DFT results

compound & symmetry & functional & unit-cell edge length a [Å] & b lattice parameter [Å] & unit-cell parameter c [Å] & theoretical density [g cm⁻³] & average distance from each atom to its closest neighbor [Å] & β (conventional cell) [°] \\
\hline
Si$_3$C$_5$ & Cm & rev-vdW-DF2 & 11.83 & 3.015 & 5.206 & 2.587 & 1.592 & 93.71 \\